Calculated properties

## La4Ge3 (I-43d)
r2SCAN+rVV10 results
total magnetic moment per atom: 0.00 μB/atom

## MnFe3O5 (#63)
r2SCAN+U results
E_f(V_O) at the surface: 2.74 eV

## Ag3SeF2 (#14)
HSE results
calculated minimum direct band gap: 1.41 eV
calculated electronic band gap Eg with SOC included: 1.03 eV

## PbY2O2 (#139)
GGA-PBEsol results
incompressibility: 66 GPa

## SbTeSe4 (P-1)
r2SCAN+rVV10 results
ΔEf: -0.04 eV per atom

## Al2BiP (#122)
r²SCAN results
incompressibility: 64 GPa

## BaTe2O6 (#63)
r²SCAN results
elongation of the equilibrium morphology: 1.23
Wulff shape flatness: 1.16
fraction of the Wulff shape covered by the predominant {hkl} family: 39 %
⟨γ⟩_Wulff: 0.711 J/m²
formation energy of a 5-nanometer particle: -1.595 eV per atom
particle sphericity from the Wulff construction: 0.92

## Sr2IrZn (#160), element: H
rev-vdW-DF2 results
mean binding energy of hydrogen atoms in the host's interstices: 0.52 eV
volume expansion upon H insertion: 1.2 %
inserted H per f.u.: 1

## ScMn6GaSn5 (#187)
r²SCAN results
average volume per atom: 18.2 Å3/atom

## Hf5Co2Te2 (#63)
r²SCAN results
elongation of the equilibrium morphology: 1.26
Wulff shape flatness: 1.76
fraction of the Wulff shape covered by the predominant {hkl} family: 50 %
⟨γ⟩_Wulff: 0.963 J/m²
formation energy of a 5-nanometer particle: -0.342 eV per atom
particle sphericity from the Wulff construction: 0.80

## Nb3Te4S2(20-1) (#12)
r2SCAN+rVV10 results
E_surf: 0.20 J/m²

## Cu15Mg8Ge8TaTe32 (#82)
r2SCAN+rVV10 results
incompressibility: 51 GPa

## Cd2ZnSe3 (#9)
derived from a search for surface states (r2SCAN+rVV10) results
remark: may differ on a face or cut of like energy
surface-to-bulk band gap ratio (semilocal DFT): 100 %

## Er2Mo2C3 (C2/m)
r²SCAN results
incompressibility: 172 GPa

## Sc4N3 (#12)
r²SCAN results
average volume per atom: 13.2 Å3/atom

## AgCuMgSnTe4 (#82)
r2SCAN+rVV10 results
G-modulus: 16 GPa
elastic modulus: 43 GPa

## MgCd2Se3 (#36)
r2SCAN+rVV10 results
ΔEf: -0.97 eV per atom

## BiCuOTe (#129)
r2SCANh results
ΔEf: -0.61 eV per atom

## Gd3AlO(100) (#221)
the study of adsorption in HSE06+D4 (starting from r2SCAN's structures) results
adsorption energy E_ads of CO calculated using HSE06 with the D4 dispersion correction: -3.53 eV

## GdPt3(111) (#221)
r²SCAN results
energy of adsorption of CO (r²SCAN meta-GGA): -2.148 eV

## NaCuMgTe2 (#156)
r2SCAN+rVV10 results
total magnetic moment per atom: 0.00 μB/atom

## ScMgIn(11-20) (#194)
r²SCAN results
work function: 4.05 eV

## Dy2O2(CO3) (#63)
r2SCAN (on a learned potential's structures, which DFT didn't relax again where its forces were small, with any size correction from that potential's own relaxations) results
copper interstitial migration energy along the most favorable pathway: 1.05 eV

## Ba3SeO6(01-12) (#148)
r²SCAN results
remark: from the mean of two faces 0.4 eV apart
ionization energy (IE) calculated with a semilocal XC functional: 4.42 eV
EA (semi-local DFT): 0.79 eV